Simulation summary

formula, symmetry, method, result
orthorhombic platinum silicide, Pnma, PW91, density of states within about 0.4 eV of the Fermi energy 0.255 states/eV per atom
V5B2Si T2 phase, -, MS2, density of states within about 0.4 eV of the Fermi energy 0.443 states/eV per atom
Ti3WGe8, Amm2, DFT-PBE, density of states within about 0.4 eV of the Fermi energy 0.566 states/eV per atom
HfFe2InSb, I4mm, DFT-PBE, density of states within about 0.4 eV of the Fermi energy 0.712 states/eV per atom; largest single-site spin moment (m_max) 2.560 μ_B